{"compound": "(001)-oriented MgV4S8 surface", "space_group": "F-43m, No. 216", "system": "film thickness 14.6 Å", "method": "HSE06", "remark": "doubtful: it includes the strain energy of another functional's geometry", "surface energy [J/m2]": 0.23}
{"compound": "(101)-oriented Pd3Al surface", "space_group": "I4/mcm, No. 140", "system": "film thickness 8.9 Å", "method": "PET-OMat-S (machine-learned potential)", "surface energy [J/m2]": 1.32}
{"compound": "(110)-oriented Ir3Rh2 surface", "space_group": "I4/mmm, No. 139", "system": "film thickness 7.6 Å", "method": "OFR2", "remark": "doubtful: it includes the strain energy of another functional's geometry", "surface energy [J/m2]": 3.07}
{"compound": "(100)-oriented BaSrCdPBi surface", "space_group": "Cmc21, No. 36", "system": "film thickness 9.2 Å", "method": "vdW-DF-cx", "remark": "doubtful: it includes the strain energy of another functional's geometry", "surface energy [J/m2]": 0.83}
{"compound": "(010)-oriented KNaTl2O2 surface", "space_group": "Cm, No. 8", "system": "film thickness 7.1 Å", "method": "SOGGA", "remark": "doubtful: it includes the strain energy of another functional's geometry", "surface energy [J/m2]": 0.27}
{"compound": "(010)-oriented Y6C2NTe3 surface", "space_group": "C2/m, No. 12", "system": "film thickness 5.6 Å", "method": "r2SCAN", "surface energy [J/m2]": 1.36}
{"compound": "(010)-oriented CsHO surface", "space_group": "Pnma, No. 62", "system": "film thickness 8.6 Å", "method": "r2SCAN", "surface energy [J/m2]": 0.32}
{"compound": "Ba2HfO4", "space_group": "I4/mmm", "system": "(001) surface, 13.3 Å film", "method": "r2SCAN+D3(BJ)", "surface energy [J/m2]": 0.74}
{"compound": "Pb3SnS4", "space_group": "P21/m", "system": "(010) surface, 6.2 Å film", "method": "LDA", "remark": "doubtful: it includes the strain energy of another functional's geometry", "surface energy [J/m2]": 0.52}
{"compound": "(100)-oriented NbPd surface", "space_group": "C2/m, No. 12", "system": "film thickness 18.1 Å", "method": "LDA", "remark": "doubtful: it includes the strain energy of another functional's geometry", "surface energy [J/m2]": 2.14}
{"compound": "Ba2Pt", "space_group": "R-3m", "system": "(11-20) surface, 11.3 Å film", "method": "PBEsol", "surface energy [J/m2]": 0.56}
{"compound": "(110)-oriented Fe4Pt5 surface", "space_group": "I4/mmm, No. 139", "system": "film thickness 17.0 Å", "method": "PBEsol", "surface energy [J/m2]": 2.61}
{"compound": "(11-20)-oriented MgZn3S3Se surface", "space_group": "P3m1, No. 156", "system": "film thickness 3.9 Å", "method": "LDA", "remark": "doubtful: it includes the strain energy of another functional's geometry", "surface energy [J/m2]": 0.57}
{"compound": "Ti2Cr", "space_group": "I4/mmm", "system": "(101) surface, 11.6 Å film", "method": "LDA", "remark": "doubtful: it includes the strain energy of another functional's geometry", "surface energy [J/m2]": 2.70}
{"compound": "(10-10)-oriented Y2RuIn3 surface", "space_group": "P63/mmc, No. 194", "system": "film thickness 10.0 Å", "method": "PBEsol", "surface energy [J/m2]": 1.11}
{"compound": "CdZn2Te3", "space_group": "Imm2", "system": "(010) surface, 19.7 Å film", "method": "HSE06", "surface energy [J/m2]": 0.26}
{"compound": "TaRhSi", "space_group": "Pnma", "system": "(001) surface, 10.9 Å film", "method": "BEEF-vdW", "remark": "doubtful: it includes the strain energy of another functional's geometry", "surface energy [J/m2]": 2.92}
{"compound": "RaAg2SiSe4", "space_group": "I222", "system": "(010) surface, 10.9 Å film", "method": "PET-MAD-S 1.6+D3(BJ) (machine-learned potential)", "remark": "doubtful", "surface energy [J/m2]": 0.47}
{"compound": "(11-20)-oriented CaLaPTe surface", "space_group": "R3m, No. 160", "system": "film thickness 19.5 Å", "method": "r2SCAN+SOC", "remark": "doubtful: it includes the strain energy of another functional's geometry", "surface energy [J/m2]": 0.94}
{"compound": "(010)-oriented RbNa2AuO2 surface", "space_group": "Pnnm, No. 58", "system": "film thickness 10.1 Å", "method": "r2SCAN+SOC", "remark": "doubtful: it includes the strain energy of another functional's geometry", "surface energy [J/m2]": 0.50}
{"compound": "wolframite InTaO4", "space_group": "P2/c", "system": "(001) surface, 10.3 Å film", "method": "LDA", "remark": "doubtful: it includes the strain energy of another functional's geometry", "surface energy [J/m2]": 1.64}
{"compound": "(110)-oriented bismuth pyrotitanate surface", "space_group": "C2/m, No. 12", "system": "film thickness 11.2 Å", "method": "LDA", "remark": "doubtful: it includes the strain energy of another functional's geometry", "surface energy [J/m2]": 0.71}
{"compound": "(11-20)-oriented Hg2Zn3Se2Te3 surface", "space_group": "R3m, No. 160", "system": "film thickness 8.6 Å", "method": "LDA", "remark": "doubtful: it includes the strain energy of another functional's geometry", "surface energy [J/m2]": 0.35}
{"compound": "(100)-oriented NpCu2Ge2 surface", "space_group": "I4/mmm, No. 139", "system": "film thickness 4.0 Å", "method": "LDA", "remark": "doubtful: it includes the strain energy of another functional's geometry", "surface energy [J/m2]": 1.71}